Calculations on cubic Ni<sub>3</sub>Ga<sub>4</sub>O<sub>6</sub>F<sub>6</sub> (I-43m) with PBE+U yield a length of lattice vector a of 8.184 Å. With LDA, we obtain for monoclinic SrAg<sub>2</sub>IrF<sub>8</sub> (P2/m) (lattice fixed to that of BaAg<sub>2</sub>IrF<sub>8</sub>) (remark: doubtful: the smearing may have much effect on the result) a net magnetization of 0.02 Bohr magnetons per atom. Calculations on hexagonal ordered Mg<sub>0.875</sub>Zn<sub>0.125</sub> (P-6m2) ([1-100] axis strained uniaxially by +0.5%) with r²SCAN (remark: doubtful) yield a density of states within about 0.2 eV of the Fermi energy of 0.285 states/eV per atom. With HSE06, we obtain for PbCd3SeTe3 (Pmm2) (-0.5% biaxial strain in the (001) plane) a volume per atom of 36.4 A^3/atom. With HSE12s, we obtain for tetragonal TiIrNi<sub>2</sub>Ge<sub>2</sub> (P4mm) a volume per atom of 13.3 A^3/atom. Calculations on tetragonal Ba<sub>2</sub>HfTaO<sub>6</sub> (P4/mmm) with r²SCAN yield a theoretical E<sub>g</sub> of 0.00 eV. Calculations on rhombohedral PbSi<sub>8</sub>C (R3m) with PET-OMat-S (machine-learned potential) yield a second-order elastic constant C<sub>44</sub> of 26.98 GPa, a Voigt-Reuss-Hill Poisson ratio ν<sub>VRH</sub> of 0.342, a polycrystalline longitudinal sound velocity of 5.460 km s⁻¹, a S-wave velocity of the polycrystalline material of 2.673 km s⁻¹ and an elastic Debye temperature θ<sub>D</sub> of 329.5 K. With BEEF-vdW, we obtain for cubic Zr<sub>7</sub>Te (Fm-3m) a density of states within about 0.2 eV of the Fermi energy of 1.176 states/eV per atom. Calculations on tetragonal MgCu<sub>2</sub>SiTe<sub>4</sub> (I-42m) with r²SCAN yield an electron effective mass m* of 0.34 m_e. With GGA-PBEsol, we obtain for VCo5Al2 (R-3m) (remark: doubtful: a reported test of magnetic order or of stability may not show what is said of it) a largest on-site spin moment of 1.579 μB. With r2SCAN-L, we obtain for monoclinic C<sub>6</sub>H<sub>8</sub>N<sub>8</sub>Se<sub>8</sub> (C2/m) (at 3 GPa) a density of states within about 0.4 eV of the Fermi energy of 0.141 states/eV per atom. With GGA-PBEsol, we obtain for InCsI3 (R-3, rhombohedral) (under biaxial strain of +0.75% in the (0001) plane) a length of lattice vector a of 8.586 Å, a c lattice constant of 20.59 Å, a ρ of 4.762 g/cm³, an average nearest-neighbour interatomic distance of 3.219 Å, a minimum first-shell distance around Cs of 4.069 Å and a distance from Cs to its farthest first-shell neighbor of 4.517 Å. With HSE06, we obtain for Pd2Fe3Co2 (Imm2) (remark: doubtful: it includes the strain energy of another functional's geometry) a formation energy per atom of -0.20 eV per atom. Calculations on tetragonal Au<sub>2</sub>CuIn (P4/mmm) with r²SCAN (remark: doubtful: two programs disagree under PBEsol) yield a R at 589 nm of 70.03 %, an absorption index k at 589 nm of 3.879 and a RI at 193 nm of 1.265. Calculations on rhombohedral ordered Mg<sub>0.5</sub>Cd<sub>0.5</sub>S<sub>0.75</sub>Se<sub>0.25</sub> (R3m) (lattice fixed to that of Mg<sub>2</sub>Zn<sub>2</sub>S<sub>3</sub>Se) with HSE06 yield a theoretical E<sub>g</sub> of 3.08 eV. Calculations on NaLiHfTeO6 (R3) with r²SCAN yield a volume per atom of 12.2 A^3/atom. Calculations on corundum-type V<sub>2</sub>O<sub>3</sub> (R-3c) with HSE06 yield a net magnetization of 0.80 Bohr magnetons per atom. With EV93, we obtain for Yb2H3Br (P-3m1) (on the lattice of Eu2H3Br) (remark: 4f levels left out) a theoretical direct gap E<sub>g</sub>,dir of 3.032 eV. Calculations on cubic ReSTe (F-43m) ([110] axis strained uniaxially by -1.5%) with r²SCAN yield a ρ of 8.895 g/cm³, an average nearest-neighbour interatomic distance of 2.490 Å, a minimum first-shell distance around Re of 2.330 Å, a distance from Re to its farthest first-shell neighbor of 2.333 Å and an avg. transverse strain ε<sub>T</sub> of 0.361 %. Calculations on tetragonal BaMgTe<sub>2</sub> (P4/mmm) with GGA-PBEsol (remark: without LO-TO splitting) yield a highest Γ-point phonon frequency of 152 cm⁻¹. Calculations on Au7Mn2 (P-31m) with SevenNet-l3i5 (machine-learned potential) (remark: not the ground state) yield a volume per atom of 16.9 A^3/atom. Calculations on trigonal Hf<sub>5</sub>TaSiC<sub>3</sub> (P3m1) with r2SCAN-L yield a density of states within about 0.2 eV of the Fermi energy of 0.455 states/eV per atom. Calculations on orthorhombic Fe<sub>11</sub>Si (Cmmm) with TM (remark: doubtful: the result may owe much to the strain of another method's geometry) yield a density of states within about 0.4 eV of the Fermi energy of 0.815 states/eV per atom, a spin polarization near E<sub>F</sub> of -1.70 % and a largest on-site spin moment of 2.436 μB. Calculations on NpAlGa (P6/mmm) (+3.6% biaxial strain in the (0001) plane) with HSE06 yield a net magnetization of 1.39 Bohr magnetons per atom.